Computed values

PBE predicts that a sheet of Mo2SeS3 (+1.2% uniaxial strain along a shortest lattice vector) has an energy relative to the unstrained cell of 1.384 meV/atom and a uniaxial stress, positive in tension of 1.349 N/m. PBE gives Co4GeBi (P-6m2) a net magnetic moment of 0.34 μB per atom. PBEsol gives Pb5SSe4 (I4/mmm) (-0.75% biaxial strain in the (110) plane) a strain normal to the (110) plane of 0.126 %. In experiments on unstrained NiAl (CsCl structure, Pm-3m), the band gap is 0 eV (metallic, no gap). PBE predicts that B2 nickel monoaluminide (+2.4% [001] uniaxial strain) has a computed band gap of 0.00 eV. TASK gives Be3B2O6 (P4_2/mnm) (-3% [100] uniaxial strain) a computed smallest direct gap of 10.44 eV. EAM (force field) gives PdNi (C2/m) a bulk modulus of 155 GPa. LDA predicts that GaTaAs2Br2 (Pm) (remark: doubtful) has a mean electron effective mass of 0.90 electron masses. PBE gives HgCdAsBr (R3m) a density of 5.856 g/cm³, a mean distance to the nearest neighbour of 2.686 Å, a lattice constant a of 4.562 Å, a lattice constant c of 22.08 Å and a mean distance from the Br site to its 4 nearest neighbours of 3.033 Å. PBEsol gives Sc4InN5 (I4/mmm) (remark: doubtful: it includes the strain energy of another functional's geometry) a formation energy of -1.62 eV per atom. PBE gives RuCoPtNi (P4mm) (remark: doubtful) a net magnetic moment of 0.00 μB per atom. PET-OMat-S (machine-learned potential) gives SnPb4S2Te3 (C2/m) (remark: without LO-TO splitting) a highest zone-center phonon frequency of 162 cm⁻¹. PBE predicts that Nb2AsP3 (Cm) (-0.75% uniaxial strain along [001]) has a volume of 16.6 Å³ per atom.